DFT results

* polar orthorhombic (Pca21) ZrO2 with Te on 6.25% of the cation sites, stress-free, one quasi-random Zr30Te2O64 cell, uniform polarization reversal with oxygen crossing the cation planes, through Pbcm: r2SCAN (remark: not checked against measurements) activation barrier for ferroelectric switching 155.1 meV per formula unit, end-point energy difference of the switching path (final minus initial) at fixed dopant arrangement 0.1 meV per formula unit, P_s along c (ΔP/2) 70.9 μC/cm2
* an isolated pair of neutral Mg and La atoms, lowest electronic state found, the interaction energy over the bare nuclei's repulsion: scalar-relativistic r²SCAN (remark: not checked against measurements; r2SCAN's free La atom has a configuration that isn't the lowest in CCSD(T)) screening function at an interatomic distance of 1.5 Å 0.00351, screening function at an interatomic distance of 1.6 Å 0.00265, screening function at an interatomic distance of 1.8 Å 0.00151, screening function at an interatomic distance of 2 Å 0.000869, screening function at an interatomic distance of 2.2 Å 0.000471, screening function at an interatomic distance of 2.4 Å 0.000192
* free-standing (011) slab of polar orthorhombic (Pca21) Hf0.5Zr0.5O2 with 8 cation layers, spontaneous polarization along c, Hf/Zr/Hf/Zr plane sequence, 4 H2O/37 Å² adsorbed on each face, 1 H⁺/37 Å² shifted from the + face to the − face: r²SCAN+rVV10 (remark: not checked against measurements; some molecules are loosely bound and turn easily; sensitive to the arrangement of H; the k-mesh can miss a band edge) ionisation energy of the positively polarised face 7.01 eV, IP on the negative side of the polarization 5.75 eV, electron affinity χ of the positively poled surface 2.49 eV, electron affinity E_vac − E_C on the side with negative bound polarization charge 1.23 eV, theoretical electronic band gap (counting any surface states) 4.52 eV
* phi-AgIn2 in I4/mcm, r2SCAN structure: LAK ⟨v_F⟩ 13.4 ×10⁵ m/s
* a-Al2O3 with a surface OH coverage of 7.2 per nm², reaction O-H* + HfCp2Cl2 → O-Hf(C5H5)2Cl* + HCl (HfCp2Cl2 = dichlorobis(cyclopentadienyl)hafnium), A = 1.11 nm², P = 10 Pa: transition-state theory on rev-vdW-DF2//r²SCAN+rVV10 (remark: this method missed its lab check on sticking probabilities; no saddle was found; one patch of a glass that a learned potential made; the slab has a lower form; with estimated vibrations) log10 of the net rate per site in s⁻¹ at 150 °C, ignoring competing reactions 4.1, log10 of the net rate per site in s⁻¹ at 250 °C, ignoring competing reactions 4.1, log10 of the net rate per site in s⁻¹ at 350 °C, ignoring competing reactions 4.0, log10 of the net rate per site in s⁻¹ at 450 °C, ignoring competing reactions 3.9
* polar orthorhombic (Pca21) HfO2 with Ti on 6.25% of the cation sites, (111) film at -3% biaxial strain, one quasi-random Hf30Ti2O64 cell, uniform polarization reversal with the polar and spacer layers swapping roles: HSE06 on r²SCAN+rVV10 geometries (remark: not checked against measurements) activation barrier for ferroelectric switching 21.4 meV per formula unit
* NH3 adsorbed on Ru/Si-terminated CsCl-type RuSi(110): detailed balance with unit sticking on r²SCAN+rVV10//rev-vdW-DF2 (remark: the same calculation in rev-vdW-DF2 missed its lab check on binding energies) log10(k_d/s⁻¹) for desorption at 200 °C 4.6, log10(k_d/s⁻¹) for desorption at 300 °C 6.4, log10(k_d/s⁻¹) for desorption at 400 °C 7.7
* HfO2 (polar orthorhombic Pca2₁) doped with Al on 6.25% of the cation sublattice and charge-balanced by vacancies on 1.56% of O sites, ε = -1% (biaxial), (001) film, Hf30Al2O63 SQS supercell, uniform P reversal, spacer and polar layers trading places: r²SCAN+rVV10 average anion displacement relative to the cations 0.500 angstrom, effective anion charge averaged over the switching path -1.98 e
* non-crystalline In–Ga–Zn oxide with [In]:[Ga]:[Zn] = 2:1:2, O atom (bonded to 1 In, 2 Ga and 1 Zn at 1.85 to 2.25 Å), defect-free quenched configuration #2: r2SCAN (remark: such values missed their lab check; a learned potential made the glass) NQCC C_Q for ¹⁷O 3.02 MHz, asymmetry parameter of the nuclear quadrupole interaction 0.61
* SOCl2 adsorbed on Si(100)-(2×1) with one OH and one H per dimer, all OH on the same side of the row, undissociated, 0.85 molecules/nm²: r²SCAN+rVV10 (remark: at best metastable, as a reacted form is lower in r2SCAN+rVV10) net Bader charge of the adsorbate -0.05 e, E_vac(after adsorption) − E_vac(before adsorption) 0.13 eV
* the gas-phase dissociative electron attachment e⁻ + AlBrI → AlBr + I⁻: ωB97M-V//ωB97X-D3(BJ) (remark: not checked against measurements) thermochemical onset at 0 K -1.56 eV
* gas-phase reaction H2O2 → H2 + O2: r²SCAN-D4//PBE0-D3(BJ) (remark: not checked against measurements) heat of reaction, ΔH, at 298 K 100.2 kJ/mol
* gas-phase dissociative ionization e⁻ + C5Me5H → C10H15⁺ (SMILES [CH2]C1=C(C)C(C)C(C)=C1C) + H + 2 e⁻, parent molecule: pentamethylcyclopentadiene: r²SCAN-D4//ωB97X-D3(BJ) thermochemical onset at 0 K 10.09 eV
* gas-phase reaction Al(N(CH3)2)2Cp → AlCp + CH3N(CH3)N(CH3)CH3: optB88-vdW//PBE0-D3(BJ) (remark: not checked against measurements) heat of reaction, ΔH, at 298 K 249.2 kJ/mol
* electron-induced loss of a singly charged chlorine cation from gas-phase SF4Cl leaving neutral SF4 and 2 free electrons: B2GP-PLYP-D3(BJ)//ωB97X-D3(BJ) (remark: not checked against measurements) thermochemical onset at 0 K 13.03 eV
* gas-phase reaction ZrCl3Br⁻ → ZrCl2Br⁻ + Cl: ωB97M-V//ωB97X-D3(BJ) (remark: not checked against measurements; a ground state's spin is unsure; spin-contaminated) E_diss at 0 K 5.15 eV
* gas-phase reaction CoCl2(OH2) → CoCl2 + H2O: ωB97M-V//PBE0-D3(BJ) (remark: this method missed its lab check) bond dissociation enthalpy, ΔH_298 64.4 kJ/mol, ΔG (298 K, 1 bar) 32 kJ/mol, ΔG (500 K, 1 bar) 10 kJ/mol, ΔG (700 K, 1 bar) -12 kJ/mol
* monoclinic HfO2, pair made of C incorporated on the O sublattice and Si incorporated on the Hf sublattice (CO–SiHf), charge +3, spin 1/2, on the O site with 3 Hf at a mean 2.08 Å, about C1 symmetry, nucleus: O with 1 C at 1.38 Å and 2 Hf at 2.12 to 2.19 Å, 1.38 Å from the atom with the most spin: r²SCAN on HSE06 geometries C_Q(¹⁷O) -7.54 MHz, atomic spin population (Voronoi partitioning) 0.080 electrons
* clean TiN (100) facet, reaction Ru(EtCp)(dmpd) → Ru(EtCp)* + dmpd* (Ru(EtCp)(dmpd) = (2,4-dimethylpentadienyl)(ethylcyclopentadienyl)ruthenium) at a full inhibitor layer of acetylacetone (enol) (bound by Hacac → C5H7O2* + ½ H2; 3.4 per nm²), less one molecule per cell,, cell footprint 1.78 nm²: rev-vdW-DF2//r²SCAN+rVV10 (remark: not checked against measurements; from a constrained structure, not a true saddle) E_TS relative to the separated reactants 4.89 eV, change in transition-state energy due to the inhibitor (inhibited − uninhibited, most favorable site on each) 4.51 eV
* amorphous ZrO2 on amorphous Al2O3, Al atom (bonded to 3 O at 1.79 to 1.84 Å and 1 Al at 2.62 Å; 1.5 Å from the defect's centre; 4.7 Å into the amorphous Al2O3 from the interface) at an O vacancy (charge 0; 5.2 Å into the amorphous Al2O3 from the interface) in a stack: r²SCAN ΔSCF on HSE06 geometries (remark: atoms' shifts narrowly missed their lab check; one small model of the interface; the frozen core made Al's shifts 12% off in test molecules) Al 2p core-level shift with respect to the mean binding energy in the interior of a-Al2O3 without the defect -1.30 eV
* gas-phase dissociation Ge(CH2SiMe3)Cl3 → GeCl3 + CH2SiMe3: B2GP-PLYP-D3(BJ)//ωB97X-D3(BJ) (remark: not checked against measurements) bond dissociation energy D_0 3.47 eV
* silicon–tellurium neutral-atom pair in isolation, zero of energy at infinitely separated atoms, lowest electronic state obtained: scalar-relativistic r²SCAN (remark: not checked against measurements) E_int at R = 1.2 Å 55.62 eV, E_int at R = 1.3 Å 37.17 eV, E_int at R = 1.4 Å 23.99 eV, E_int at R = 1.5 Å 14.51 eV, E_int at R = 1.6 Å 7.751 eV, E_int at R = 1.8 Å -0.157 eV
* Ir(cod)Cp adsorbed on Ir(111), cod: 1,5-cyclooctadiene: detailed balance with unit sticking on optB88-vdW//rev-vdW-DF2 (remark: the same calculation in rev-vdW-DF2 missed its lab check on binding energies) log10(k_d/s⁻¹) for desorption at 200 °C 4.2, log10(k_d/s⁻¹) for desorption at 300 °C 6.6, log10(k_d/s⁻¹) for desorption at 400 °C 8.3
* amorphous In-Ga oxide (In:Ga = 1:5), In atom (neighbours O at 2.08, 2.12, 2.14, 2.23 and 2.25 Å; nearest metal Ga at 3.09 Å; 5.1 Å from the defect) at an O vacancy (charge +1; the missing O was bonded to 3 Ga; nearest metals Ga at 1.8 Å, Ga at 2.2 Å, Ga at 2.2 Å, Ga at 2.7 Å and Ga at 3.4 Å): LAK on r²SCAN geometries (remark: a learned potential made the glass; this form is never the stable one in HSE06) s-channel spin population in the atom's projector augmented-wave sphere 0.002 electrons, p-orbital spin population in the atom's PAW sphere 0.000 electrons, spin-up minus spin-down d occupation in the atom's PAW sphere 0.001 electrons
* Ru in P63/mmc, Ni on Ru's site at the I2 stacking fault on (0001): r2SCAN (remark: not checked against measurements) ΔE_seg (site adjacent to the fault plane, nearest position, negative = segregation favored) -0.217 eV
* amorphous InGaZnO4, O atom (bonded to 1 In and 2 Ga at 1.91 to 2.28 Å), defect-free, quenched sample 8: LAK on r²SCAN geometries (remark: such values missed their lab check; a learned potential made the glass) NQCC C_Q for ¹⁷O -4.03 MHz
* thermal ALD of CuAl2 on Al-terminated θ-CuAl2(001) from [Cu(Me-amd)]2, then Al(CH3)3, doses: 10 Pa for 2 s then 100 Pa for 10 s, with 5 s purges, Me-amd: N,N'-dimethylacetamidinate: a mean-field microkinetic model on rev-vdW-DF2 (worse than guessing on published processes) (remark: this model missed its lab check; growth from the precursor alone may be false; the precursor already loosens a ligand as it lands; the model has no sink for the precursor's carbon, so any that stays limits growth; saturation is unsure, as dense layers rebuild the surface; self-limited growth, off the film's composition, with solid AlN favoured; not yet steady) net growth per cycle of aluminum at a deposition temperature of 300 °C 0.081 atoms/nm², net growth per cycle of copper at a deposition temperature of 300 °C 0.17 atoms/nm²
* gas-phase abstraction Ru(PhEt)(chd) + CH3 → Ru(cyclo[C(CHCH3)CHCHCHCHCH])(chd) + CH4, PhEt: ethylbenzene, chd: 1,3-cyclohexadiene: ωB97X-D3(BJ) partial atomic charge (Hirshfeld) on Ru in product 1 0.33 e, length of the new carbon–hydrogen bond in the second reaction product 1.10 angstrom, BO_Mayer(C–H) of the new bond in product 2 1.00, Hirshfeld charge at the C center of the second product -0.17 e
* W adatom on freestanding monolayer 2H-WSe2 under 2% biaxial tensile strain: r²SCAN+rVV10 (remark: the same atoms are lower as another defect; such values missed their lab check) E(+/0) - E_VBM 0.25 eV, donor ionization energy (+/0) 1.21 eV, (+1/0) transition level referenced to vacuum -5.19 eV, acceptor ionization energy (0/−) 1.31 eV, E_CBM - E(0/−) 0.14 eV, (0/-1) transition level referenced to vacuum -4.13 eV
* YCoGe2 in Cmcm, r2SCAN structure, axes c < a < b: LAK + Boltzmann transport with a constant mean free path (remark: the same calculation in r2SCAN missed its lab check; so anisotropic that a polycrystal's value can lie far from the mean) initial slope dρ_H/dB of the ordinary Hall resistivity for B ∥ a at 295 K (negative if electron-like) 2.95 ×10⁻¹⁰ m³/C, weak-field ordinary Hall coefficient at 295 K with the magnetic field along the b axis 0.533 ×10⁻¹⁰ m³/C, weak-field ordinary Hall constant at 295 K for a c-axis field (positive if hole-like) 1.25 ×10⁻¹⁰ m³/C, ordinary ⟨R_H⟩ (295 K, B → 0, orientation average) 1.58 ×10⁻¹⁰ m³/C
* bare (110) face of molybdenum, reaction C5H13O2Si* → C3H7* + C2H6O2Si* at a full inhibitor layer of trimethoxy(propyl)silane (bound by Si(nPr)(OMe)3 → SiC5H13O2* + CH2O* + ½ H2; 2.0 per nm²), cell footprint 1.54 nm²: transition-state theory on rev-vdW-DF2//r²SCAN+rVV10 (remark: r2SCAN+rVV10 missed its lab check on layers' densities and losses; a higher saddle may lie on the way) E_a(forward, 250 °C) in the Arrhenius rate law 0.81 eV, log10[k₊ (s⁻¹)] for the forward reaction at 250 °C 5.3, log₁₀ of the forward reaction rate per surface site (s⁻¹) at 250 °C, back reaction ignored 5.3
* (001)Si/Al2O3 structure, Al atom (bonded to 4 O at 1.67 to 1.83 Å; 1.6 Å into the amorphous Al2O3 from the interface) in a stack: r²SCAN ΔSCF on HSE06 geometries (remark: atoms' shifts narrowly missed their lab check; one small model of the interface; the frozen core made Al's shifts 12% off in test molecules) ΔE_B(Al 2p) referenced to the average line position inside the a-Al2O3 layer -0.88 eV